Computed values

When subsurface interstitial F under the Al-terminated γ-TiAl(110) surface (indices of the four-atom cell, the most weakly bound atom of an adsorbed layer of 10.2 F atoms/nm² (7 per cell), with the others left on the surface, most stable site up to 2.15 Å deep) is calculated with rev-vdW-DF2 (remark: this method missed its lab check on pure metals; metastable, as a structure with another adatom moved lies lower), the energy relative to F on the surface is 2.34 eV.